DFT results

ωB97X-D3(BJ) run on gaseous Sn(SMe)4⁻, doublet, anion of: tetrakis(methanethiolato)tin finished: shortest Sn-S distance (center to ligand) = 2.451 Å, longest Sn-S distance (center to ligand) = 2.566 Å, smallest S-Sn-S angle = 92 degrees, largest S-Sn-S angle = 162 degrees
r2SCAN+rVV10 run on one-monolayer-thick SnS nanosheet adopting the SnS structure type, +4% uniaxial zigzag strain, no in-plane Poisson relaxation, optimization started from the polar phase (remark: not checked against measurements) finished: shortest Sn-S distance (Sn with 5 neighbors) = 2.56 Å, longest Sn-S distance (Sn with 5 neighbors) = 3.36 Å